We ran r2SCAN on a dilute alloy of Al in Au and found that its stacking-fault energy slope is -1.716 mJ/m² per at.%, its γ_SF of the pure metal is 32.428 mJ/m² and its change in crystal volume due to one solute atom is -2.907 Å³.
When Ta₆S (001) [C2/c] deposited on C (110) [Fd3̄m] is calculated with r²SCAN+rVV10, the shortest interatomic distance across the interface is 2.08 Å.
We ran r²SCAN with hybrid band edges on an amorphous Y₀.₇Si₀.₃O₁.₄₁N₀.₁₆/GaN gate stack (remark: a learned potential made the glass; this method failed a lab check: barrier for electrons) and found that its CBO (insulator relative to the semiconductor) is 2.053 eV.
We ran HSE06 + SOC on an In₀.₂₅Al₀.₇₅As₀.₉₃₇₅P₀.₀₆₂₅/Al₀.₁₈₇₅Ga₀.₈₁₂₅As₀.₈₁₂₅P₀.₁₈₇₅ heterostructure, pseudomorphic on GaAs(001) and found that its CBO (second layer relative to the first layer) is 0.076 eV, its VBO (first layer relative to the second layer) is -0.199 eV, its computed energy gap of the first layer is 1.807 eV and its computed energy gap of the second layer is 1.684 eV.
When F-43m CdSe(110) on F-43m TiNiSn(110) is calculated with r²SCAN+rVV10, the separation work is 1.99 J/m2, the shortest interatomic distance across the interface is 2.36 Å and the interface dipole barrier is -0.02 eV.
When a GaAsP (68.75% P)/AlAsP (12.5% P) heterostructure, pseudomorphic on In₀.₃₇₅Ga₀.₆₂₅P(001) is calculated with HSE06 + SOC, the CBO (second layer relative to the first layer) is -0.242 eV, the VBO (first layer relative to the second layer) is 0.380 eV, the computed energy gap of the first layer is 1.795 eV and the computed energy gap of the second layer is 1.933 eV.
We ran r2SCAN on amorphous SiO₂/largely crystalline HfO₂ with an oxide layer of 3.6×10¹⁴ cations/cm², of which 50% are Tc and 50% are Y (remark: a learned potential made the glass; this method failed its lab check) and found that its threshold-voltage change (ΔV_TH) is -0.266 V, its change in thickness on adding the layer is 2.197 Å and its ΔE per cation vs. crystalline oxide is 0.097 eV.
We ran r2SCAN on the amorphous HfO₂–Ir₃Mg interface (remark: a learned potential made the glass; this method failed a lab check: effective work function on HfO₂) and found that its effective work function of the metal on the dielectric is 4.104 eV.
We ran r²SCAN+rVV10 on ZnSnSb₂ (110) [I4̄2d] deposited on CdSnAs₂ (110) [I4̄2d] and found that its separation work is 1.34 J/m2, its shortest interatomic distance across the interface is 2.44 Å and its interface dipole potential step is -0.08 eV.
When an amorphous Ba₀.₈Zr₀.₂O₁.₂/WSe₂ monolayer gate stack is calculated with r²SCAN with hybrid band edges (remark: a learned potential made the glass; this method failed its lab check), the CBO (insulator relative to the semiconductor) is 2.661 eV and the VBO (semiconductor relative to the insulator) is -0.219 eV.
When Zr₃In deposited on AlAs (001) is calculated with r²SCAN with HSE06 band edges (remark: this method failed its lab check), the barrier height Φ_Bn is 0.64 eV and the barrier height Φ_Bp is 1.36 eV.
We ran a dielectric-dependent hybrid + SOC on a β-(Al₀.₇₅In₀.₂₅)₂O₃/β-Al₁.₅In₀.₂₅Ga₀.₂₅O₃ heterostructure, pseudomorphic on β-Al₁.₅In₀.₂₅Ga₀.₂₅O₃(001) and found that its CBO (second layer relative to the first layer) is 0.100 eV, its computed energy gap of the first layer is 6.145 eV and its computed energy gap of the second layer is 6.341 eV.
We ran r²SCAN+rVV10 on the NbSi₂ (112̄1) (C40 structure)–Pb (001) interface and found that its ideal work of separation (W_sep) is 1.38 J/m2, its work of adhesion (lesser of the work of separation and twice the metal surface energy) is 0.93 J/m2, its Young contact angle θ_Y is 0 ° and its interface spacing is 2.25 Å.
When the CoGa₃ (001) [P4₂/mnm]/CuAlTe₂ (001) [I4̄2d] interface is calculated with r²SCAN+rVV10 with HSE06 band edges (remark: this method failed a lab check: a barrier's change between two metals on one substrate), the barrier height Φ_Bn is 1.75 eV and the barrier height Φ_Bp is 0.37 eV.
We ran HSE06 + SOC on a SiGe (62.5% Ge)/Ge heterostructure, pseudomorphic on Si₀.₂₅Ge₀.₇₅(110) and found that its CBO (second layer relative to the first layer) is 0.031 eV, its VBO (first layer relative to the second layer) is -0.347 eV, its computed energy gap of the first layer is 0.962 eV and its computed energy gap of the second layer is 0.646 eV.
When amorphous Y0.6Si0.4O1.24N0.31 on 4H-SiC is calculated with r²SCAN with hybrid band edges (remark: a learned potential made the glass), the VBO (semiconductor relative to the insulator) is 1.353 eV.
When SrTl (100) [Pm3̄m] deposited on Ni₃P (110) [I4̄] is calculated with r²SCAN+rVV10, the separation work is 2.02 J/m2, the shortest interatomic distance across the interface is 2.79 Å and the contact potential difference Φ(film) − Φ(substrate) is -2.20 eV.
We ran r²SCAN+rVV10 on the VB (111) (CrB structure)–Sb (0001) interface and found that its ideal work of separation (W_sep) is 1.34 J/m2, its Young contact angle θ_Y is 0 ° and its interface spacing is 2.09 Å.
When the junction between (010)-oriented ScSi and (001)-oriented Si is calculated with r2SCAN (remark: an idealized interface; this method failed its lab check), the electron injection barrier at the contact is -0.04 eV and the p-type Schottky barrier height is 0.82 eV.
We ran r²SCAN+rVV10 with HSE06 band edges on WS₂ monolayer/Cu (100) (remark: this method failed a lab check: a barrier's change between two contacts, against spectra) and found that its barrier height Φ_Bn is 0.623 eV and its barrier height Φ_Bp is 1.443 eV.
We ran r2SCAN on the amorphous ZrO₂–largely disordered Sr interface, with 2 interfacial O atoms per nm² (remark: a learned potential made the glass; this method failed its lab check) and found that its effective work function of the metal on the dielectric is 3.428 eV.
When F-43m BeTe(110) on P-4m2 Ga2AsP(112) [zincblende (110)], fit 2 is calculated with r²SCAN+rVV10, the separation work is 1.51 J/m2, the shortest interatomic distance across the interface is 2.15 Å and the interface dipole potential step is -0.15 eV.
We ran r²SCAN+rVV10 with HSE06 band edges on the YSi₂ (001) [I4₁/amd]/ZnSe (100) [F4̄3m] interface (remark: this method failed a lab check: a barrier's change between two metals on one substrate) and found that its barrier height Φ_Bn is 1.06 eV and its barrier height Φ_Bp is 1.28 eV.
We ran r²SCAN+rVV10 with HSE06 band edges on P-3m1 La2O3(01-11) on Fm-3m LaN(100) and found that its VBO (film relative to the substrate) is -2.65 eV and its CBO (film relative to the substrate) is 1.98 eV.